DFT results

* Zn(OH)Br (Pna21): DD-r2SCANH with spin-orbit coupling E_g^dir − E_g (DD-r2SCANH) 0.00 eV
* NH4NO2 (Imm2): DD-r2SCANH E_g^dir − E_g (DD-r2SCANH) 0.15 eV